Simulation summary

The (201) surface plane of brannerite-type zinc metavanadate (top layer O, then O, from the bulk band edges) was studied in r²SCAN, where its ionization energy equals 8.70 eV.
The (10-14) surface plane of magnesium hexafluorostannate (R-3, rhombohedral) (top layer a half-occupied layer of F, then a half-occupied layer of F and MgSnF2, from the bulk band edges) was studied in HSE, where its ionization energy equals 12.62 eV.
The (100) surface plane of ordered Hg0.5Cd0.5Te (P-4m2, tetragonal) (top layer HgTe, then CdTe, from the bulk band edges) was studied in HSE, where its ionization energy equals 5.55 eV.
The (110) surface plane of Cd3BeSe4 (P-43m, cubic) (top layer Se, then 2 Cd, from the bulk band edges) was studied in r2SCAN+rVV10, where its ionization energy equals 6.01 eV.
The (101) surface of Ag2InGaTe4 (I-4) (ending in Te over In, from the bulk band edges) was studied in r2SCAN+rVV10, where its ionization energy equals 5.17 eV.
Within HSE, the (150) surface plane of beta-BaCu4S3 (top layer a half-occupied layer of Cu, then BaS3, from the bulk band edges) is found to have an ionization energy of 4.19 eV.
The (110) surface plane of Tl2Au2P2Se6 (C2/m, monoclinic) (top layer Se, then Tl, from the bulk band edges) was studied in HSE, where its ionization energy equals 5.59 eV.
Within HSE, the (10-14) surface plane of MgVO2 (R-3m, rhombohedral) (top layer MgVO2, then MgVO2, from the bulk band edges) is found to have an ionization energy of 2.65 eV.
Within r²SCAN, the (010) surface plane of CaBiO(PO4) (P-1, triclinic) (top layer O, then P, from the bulk band edges) is found to have an ionization energy of 7.76 eV.
The (0001) surface of Sr2CuAgAs2 (P-6m2) (ending in half a plane of Sr over CuAs, from the bulk band edges) was studied in r²SCAN (remark: The ionisation energy lies outside the usual range, so it may be wrong), where its ionization energy equals 1.48 eV.
Within r²SCAN, the (001) surface plane of Ag2MgSnS4 (P-42m, tetragonal) (top layer a half-occupied layer of Ag, then 2 S, from the bulk band edges) is found to have an ionization energy of 5.40 eV.
Within r²SCAN, the (010) surface plane of La(CN2)F (Cmcm, orthorhombic) (top layer F, then La, 2 N and 2 C, from the bulk band edges) is found to have an ionization energy of 6.28 eV.